Simulation summary

* α-cristobalite SiO2(101) with 4.9 single silanols per nm², reaction O-Ta(NMe2)4* + H2 → O-TaH(NMe2)3* + HNMe2 (co-reactant's ligand exchange; following O-H* + Ta(NMe2)5 → O-Ta(NMe2)4* + HNMe2; the grafted Ta is bonded to one O of the surface), 1.63 nm² cell: HSE06-D3(BJ)//r2SCAN+rVV10 E_LUMO of the reacted slab vs. vacuum (any gas-phase product removed) -1.24 eV
* S vacancy with added F near the interface of amorphous SiO2 on monolayer MoS2, 1L-MoS2 side of interface 1, defect-interface separation 1.5 Å: HISS (remark: one site in one model; not checked against measurements) fluorine binding energy (positive when bound, relative to the free atom) for a charge-conserving reaction at q = +1 5.42 eV, fluorine binding energy (positive when bound, relative to the free atom) for a charge-conserving reaction at q = 0 4.44 eV, E_b relative to an isolated F atom (positive if bound), E_F at the valence-band maximum of monolayer MoS2 5.37 eV, E_b relative to an isolated F atom (positive if bound), E_F at midgap of monolayer MoS2 4.44 eV
* monoclinic zirconium(IV) oxide in P21/c, fluorine–magnesium complex (F_O–Mg_Zr), charge -1, on the O site with 3 Zr at 2.05 to 2.16 Å, atom: F with 1 Mg at 2.17 Å, 2 Zr at 2.17 to 2.26 Å and 4 O at 2.57 to 2.78 Å, part of the defect: HSE06 ΔSCF on r2SCAN geometries (remark: such values missed their lab check, which had only other elements) F 1s XPS chemical shift vs. F on the O site (q = +1) -0.98 eV
* tungstia in P21/c, arsenic-on-oxygen substitution (As_O), Wyckoff position 4e, coordinated by 2 W at 1.91 Å on average: r2SCAN with HSE06 band edges (remark: a lower state may be missing; a further charge may be stable; this method missed its lab check) highest stable charge state 7 e
* beta-gallium sesquioxide, germanium–nitrogen complex (Ge_Ga–N_O), lowest-energy structure taken separately for each charge: r2SCAN (remark: not checked against measurements) relaxation volume at charge +1, Fermi level at the top of the valence band 0.8 Å³, relaxation volume for q = +1, E_F at the CBM 8.0 Å³
* α-germanium(II) selenide in Pnma, tellurium-on-selenium substitution (Te_Se): DD-RSH-CAM only stable charge state q 0.00 e
* interstitial O in amorphous In-Ga-Zn oxide (In:Ga:Zn = 3:2:1), at a site where it rests at charge 0 as a peroxide ion, with O bonded to Ga at 1.88 Å, In at 2.26 Å, and O bonded to In at 2.10 Å, In at 2.24 Å: HISS (remark: a learned potential made the glass; not checked against measurements, and a related check on crystals missed; a single hole may be bound too weakly; one site in one model) effective two-electron correlation energy (U_eff) -1.90 eV
* cubic diamond (carbon), substitutional cobalt impurity (Co_C), net magnetization 2 μB (q = -1), 3 μB (q = -2): r2SCAN mass-weighted atomic displacement between the relaxed -1 and -2 charge states 0.76 amu^½ Å, peak atomic displacement for the -1/-2 charge-state pair 0.09 Å
* reaction Ir(EtCp)(chd)* → Ir(cyclo[C(CHCH3)CHCHCHCH])(chd)* + H* on Ir(211), chd: 1,3-cyclohexadiene: rev-vdW-DF2 (remark: this method missed its lab check; an adsorbate's ring lies on the surface, and has nearly left its metal; the saddle is mainly another motion than the bond's breaking) E_TS − E_IS, with the adsorbed reactant as initial state 0.31 eV
* 4H-SiC in P63mc, interstitial Rh, 4H polytype, charge +1, spin 1, about C3v symmetry, nucleus: Si with 4 C at 1.86 to 1.95 Å and 1 Rh at 2.57 Å, 2.57 Å from the atom with the most spin, mean of 3 alike: PBEsol on HSE06 geometries (remark: the ground state is unsure) Voronoi spin population of the atom 0.012 electrons
* Al on Ga's site near the interface of amorphous Al2O3 on amorphous InGaZnO4, 2.2 Å into the amorphous InGaZnO4 from interface 1, at a site bonded to 5 O, Fermi level at the VBM of amorphous InGaZnO4, against fcc Al and α-Ga: HSE06 (remark: one site in one model; a hybrid's energy for a metal is a doubtful reference; not checked against measurements) E_f (q = 0) -2.88 eV
* reaction Ti(N(CH3)2)Cp(NH)* + H* → TiCp(NH)* + HN(CH3)2* on N/Ti-terminated TiN(100): RPBE//rev-vdW-DF2 (remark: the saddle is only one stage's, and another may be higher; DFT didn't follow the whole path) reaction barrier referenced to the separately adsorbed reactants 1.46 eV
* reaction Ni(Me-amd)2(g) + 2 SiH2I2(g) → NiSi(s) + 2 CH3NC(CH3)NCH2(g) + SiI4(g) + 3 H2(g), Me-amd: N,N'-dimethylacetamidinate: ωB97M(2) with measured sublimation enthalpies and rev-vdW-DF2's formation energy of the solid (remark: the same calculation in ωB97M-V missed its lab check) ΔH_rxn(298 K) 1.11 eV
* amorphous indium-zinc oxide (1:1 In:Zn), In atom (bonded to 5 O; 2.93 Å from the defect) at interstitial H (charge -1; as a hydroxyl; nearest metals Zn at 2.5 Å, Zn at 2.6 Å, Zn at 2.7 Å, In at 2.9 Å and Zn at 3.2 Å): LAK on r2SCAN geometries (remark: such values missed their lab check, which had only other elements; a learned potential made the glass; it may ionize in a larger cell; metals trap two of the electrons, and in HSE06 such forms are almost never as stable as charge +1) ¹¹⁵In nuclear quadrupole coupling constant (C_Q) 299 MHz
* sapphire (aluminum(III) oxide), vacancy–vacancy complex (Va_O–Va_O), net magnetization 1 μB (q = +1), 0 μB (q = 0): HISS (remark: such values missed their lab check) photoluminescence linewidth at 0 K for recombination of a conduction-band electron with the defect in charge state +1 0.68 eV, free-to-bound emission linewidth at 0 K (hole capture in charge state 0) 0.70 eV
* zinc-blende InP in F-43m, In on P's site, charge -1, spin 1/2, about Cs symmetry, nucleus: P with 4 In at 2.54 to 2.61 Å, 4.14 Å from the atom with the most spin, mean of 2 alike: r2SCAN on HSE06 geometries Voronoi spin population of the atom 0.047 electrons